DFT results

ordered Ba0.5Sr0.5ZrO3 (#225) / PBEsol / electron band mass 0.48 mₑ
Pb3Sn2Se4S (Cm) / r2SCAN / electron band mass 0.14 mₑ